Benchmark for orthorhombic WB

### Density
| source | value | notes |
|---|---|---|
| DFT (PBEsol) | 15.75 g/cm³ | calculated |
| DFT (r2SCAN) | 15.62 g/cm³ | calculated |
| optB86b-vdW | 15.52 g/cm³ | calculated |
| DFT (PBE) | 15.4 g/cm³ | calculated |
| measured | 16 g/cm³ | β |
| measured | 15.73 g/cm³ | orthorhombic high-temperature form |
| measured | 15.72 g/cm³ | β, orthorhombic |

### Resistivity at 300 K
| source | value | notes |
|---|---|---|
| DFT (PBEsol) | 13.28 μΩ cm | calculated |
| DFT (r2SCAN) | 13.01 μΩ cm | calculated |
| PBEsol+SOC | 14 μΩ cm | calculated |
| measured | 25 μΩ cm | β, orthorhombic Bf CrB-type |

### Young's modulus
| source | value | notes |
|---|---|---|
| DFT (PBEsol) | 514 GPa | calculated |
| DFT (PBE) | 480 GPa | calculated |
| PET-OMAD-S (machine-learned potential) | 445.8 GPa | calculated |
| DFT (r2SCAN) | 525 GPa | calculated |
| measured | 608 GPa | β, orthorhombic Bf CrB-type |